[DFT-HSE06] MgHf2O5 in Cmcm: computed minimum direct band gap = 6.45 eV, computed E_g (with SOC) = 6.44 eV
[the study of adsorption in HSE06 (starting from r2SCAN+rVV10's structures)] InSbS3 in Cmc21, (010) surface: HSE06-calculated hydrogen adsorption energy ΔE_H = 1.05 eV
[DFT-r2SCAN] Ti2GeN in P63/mmc, (10-11) surface: γ_surf = 1.71 J/m²
[the study of adsorption in HSE06 (starting from r2SCAN+rVV10's structures)] ScSbSe3 in P21/m, (001) surface: HSE06-calculated oxygen adsorption energy ΔE_O = 2.17 eV
[r2SCANh] Y7ZrNb8O32 in P1 (remark: the magnetic order is undecided): net spin moment = 0.02 Bohr magnetons per atom
[DFT-r2SCAN] NiZnSb2 in P-3m1, (10-10) surface, no spin: WF = 4.55 eV
[DFT-r2SCAN] HoFeC2 in Amm2: mean atomic volume = 12.1 Å³/atom
[r2SCAN+U] pyrophanite (MnTiO3): shear modulus μ = 69 GPa, Young's modulus of elasticity = 183 GPa
[DFT-r2SCAN] BaAlBO4 in P2_1/c: net spin moment = 0.00 Bohr magnetons per atom
[DFT-HSE06] BiInTa2O8 in P2/c: computed minimum direct band gap = 4.74 eV, computed E_g (with SOC) = 4.12 eV
[r2SCANh] Mg2ZnO3 in P-3m1: mean atomic volume = 9.4 Å³/atom
[DFT-HSE06] La7MnTa8O8N16 in P1: formation energy = -1.93 eV atom⁻¹
[optB86b-vdW] NbTe3 in Cmcm: density ρ = 7.49 g/cc, formation energy with respect to competing phases = 2 meV atom⁻¹, total DOS at the Fermi energy = 0.48 per eV per atom
[DFT-r2SCAN] Ag2Au2In in C2/c, (11-3)-oriented surface: γ_surf = 0.87 J/m²
[DFT-r2SCAN] CaGaGeH in P3m1: bulk modulus = 57 GPa
[DFT-HSE06] ZrIn15As16 in I-42m: computed band gap E_g = 0.00 eV
[r2SCAN+rVV10] Sc2HfN3 in C2/m: formation energy = -2.25 eV atom⁻¹
[DFT-r2SCAN] La6Ir3Ga in P2_1/m, (10-2)-oriented surface: WF = 3.10 eV
[HSE06+D3] Si2Se in Cmcm: computed band gap E_g = 0.41 eV
[r2SCAN+rVV10] TlAgO2 in R-3m, (01-12)-oriented surface: WF = 5.58 eV
[RPBE] CaMgPd in Pnma, (101)-oriented surface: RPBE adsorption energy of O = -1.96 eV, CO adsorption energy (RPBE) = -0.87 eV, O adsorption energy minus CO adsorption energy (RPBE) = -1.09 eV
[DFT-r2SCAN] Mn3Co4Ga in I4/mmm, (100) surface: WF = 4.50 eV
[r2SCAN+rVV10] CaNd2Te4 in I-42d: density ρ = 6.44 g/cc, formation energy with respect to competing phases = 33 meV atom⁻¹
[DFT-r2SCAN] BaThO3 in Pnma: bulk modulus = 117 GPa